First-principles data

- niobium aluminum carbide (Nb3Al2C) [P4132, No. 213], (001)-oriented surface, t_film = 3.5 Å: MACE-MPA-0 (machine-learned potential) surface energy γ 2.44 J/m2
- cerium silicide (CeSi2) [I41/amd, No. 141], (110)-oriented surface, t_film = 5.7 Å: DFT (r2SCAN) surface energy γ 1.03 J/m2
- Cl6CsI [R-3m, No. 166]: r2SCAN+SOC hole effective mass (harmonic mean over directions) 1.164 m0
- strontium nickel germanide (SrNiGe3) [I4mm, No. 107]: DFT-PBEsol average volume per atom 18.6 Å³ per atom
- 211 MAX phase AlCV2, Ti substitutional on vanadium, on 1 of 16 sublattice sites: MACE-MPA-0 (machine-learned potential) substitutional energy -0.40 eV
- zirconium rhodium arsenide (ZrRhAs) [P-62m, No. 189], (10-10)-oriented surface, t_film = 17.2 Å: HSEsol (remark: doubtful: the cell's symmetry or starting geometry may have kept it from a lower structure) DOS within ~0.2 eV of EF 0.353 states/eV per atom
- ZrPdZn11 intermetallic [P-1, No. 2], neutral Pd-on-Zn antisite defect (next to 1 Pd, 9 Zn and 2 Zr), cell size N_atoms = 26: DFT-PBEsol DOS within ~0.4 eV of EF 0.343 states/eV per atom
- TaRh3 intermetallic, (0001) thin film, thickness ~11 Å, Ni replacing the outermost Rh atoms: DFT-PBEsol mean nearest-neighbour distance 2.549 angstrom, thickness d from the bottommost to the topmost atom 8.530 angstrom, separation between a replacement atom and the closest atom in the rest of the thin film 2.489 angstrom